First-principles data

Formula  Symmetry  Case  Functional  Remark  Result
InPbS3  C2/m  -  r2SCAN+D3(BJ)  -  volume 25.2 Å³/atom
MnRhNiIn  Pmmm  -  WC  -  magnetic moment 1.14 μB/atom
TiC  P-6m2  -  MS-B86bl  -  density of states within about 0.2 eV of the Fermi level 0.216 states/eV per atom; mean Fermi velocity 2.499 10⁵ m/s; energy relative to the rocksalt structure 718.4 meV/atom
Ga₆IrTeSe  P-62m  -  DFT (r2SCAN)  doubtful  density of states within about 0.4 eV of the Fermi level 0.294 states/eV per atom
Ca₂Pd₂GaSn₃  Cm  at 0.5 GPa  hybrid DFT (HSE06)  -  volume 21.9 Å³/atom
Sr₂Cu₂BiSb  P-4m2  -  DFT (r2SCAN)  -  density 6.597 g/cm³; mean distance to the nearest neighbour 2.944 Å; lattice constant a 4.830 Å; lattice constant c 13.66 Å; mean distance from the Sr site to its 4 nearest neighbours 2.958 Å
ReNb₂WSe₈  P-6m2  -  hybrid DFT (HSE06)  -  density of states within about 0.4 eV of the Fermi level 0.369 states/eV per atom
Y3Sc3RhPbSi  P-6  -3.6% biaxial strain in the (0001) plane  DFT (PBEsol)  -  volume 22.4 Å³/atom
chalcopyrite MgSiAs₂  I-42d  -4.5% biaxial strain in the (100) plane  optB86b-vdW  -  median energy of the optical transitions 3.982 eV; energy relative to the unstrained cell 28.28 meV/atom; mean in-plane stress, positive in tension -4.418 GPa
NiTa₂Se₆  C2/m  at 1 GPa  rVV10  -  calculated band gap 0.00 eV
Rh4InAl3  P4/mmm  -  PET-OMAD-S (machine-learned potential)  -  volume 13.9 Å³/atom
Ti₅In₃  Cmmm  -  PET-OMAD-S (machine-learned potential)  -  volume 18.0 Å³/atom
Pt₇Ni  Fm-3m  no spin  DFT (PBEsol)  -  density of states within about 0.4 eV of the Fermi level 1.657 states/eV per atom; energy relative to the ferromagnetic start 66.74 meV per Ni atom
Sn3PtS7Te  R3m  +2% uniaxial strain along [0001]  hybrid DFT (HSE06)  -  lattice constant a 7.531 Å; lattice constant c 17.93 Å; density 5.109 g/cm³; mean distance to the nearest neighbour 2.495 Å; shortest distance from Sn to its first shell of neighbours 2.569 Å; longest distance from Sn to its first shell of neighbours 2.855 Å
Na₂BaIrO₄  I-4m2  -  hybrid DFT (HSE06)  -  formation energy -1.60 eV/atom
LiAg2TlSe2  P-3m1  -  GAM  doubtful: the gap is so narrow that the bands may be inverted  electron effective mass 0.05 m_e